[r2SCAN] TaV4W in F-43m: free-carrier plasma frequency = 3.40 eV, rms electron group velocity at E_F = 5.45 ×10⁵ m/s, ρ·λ = 24.0 ×10⁻¹⁶ Ω m²
[r2SCAN+rVV10] FrGdGeS₄ in P2₁2₁2₁: occupation n_3p per S atom = 4.7, barycentre of the filled part of the S 3p band referenced to the valence band edge E_v = -1.68 eV